Simulation summary

[r2SCAN ΔSCF on r2SCAN+rVV10 geometries] bare GaAs(110), surface As atom (bonded to 2 Ga, and to O of the adsorbate; 1.2 Å above the adsorbate-free surface's top heavy atom) beside intact adsorbed O2, coverage 0.74 per nm² (remark: its lab check passed, but had no case like this; its calibration, in a metal, may not carry over; a bond of the surface opens): As 3d5/2 core-level binding energy (CLBE, from the surface's pre-adsorption vacuum level, aligned to one measured peak) = 46.47 eV
[r2SCAN ΔSCF on r2SCAN+rVV10 geometries] In0.5Ga0.5As(110) (clean surface), surface As atom (bonded to H, 2 Ga and In; 0.6 Å below the adsorbate-free surface's top heavy atom) beside reacted HCl (split into Cl (on In) and H (on As)), 0.69 nm⁻² coverage (remark: its lab check passed, but had no case like this; the alloy is an ordered stand-in; its calibration, in a metal, may not carry over; other products may be lower): As 3d5/2 core-level binding energy (CLBE, from the surface's pre-adsorption vacuum level, aligned to one measured peak) = 46.23 eV